r²SCAN gives the (0 1 0) surface plane of IrSb2 [P21/c] (13.1 Å film) (remark: doubtful: the gap is so narrow that the bands may be crossed or inverted) a calculated minimum vertical band gap of 0.324 eV.